{"formula": "oxidation of the In–N bond in the InN cluster model InCl2(H2O)-NH2 by Br2 in aqueous solution", "case": "with 3 extra water molecules treated explicitly, 1 mol L⁻¹ etchant, oxidation via a multistep mechanism", "xc": "r2SCAN-D4/SMD//B3LYP-D4", "remark": "this method missed its lab check; no saddle was found, so a constrained structure stands in for it; includes the metal's uptake of water; the metal may hold too few waters", "Gibbs energy of the first transition state relative to the separated reactants (N-Br forms, 25 °C) [kJ/mol]": 68.0, "Gibbs energy of the second transition state relative to the separated reactants (Br-Br breaks, 25 °C) [kJ/mol]": 12.5}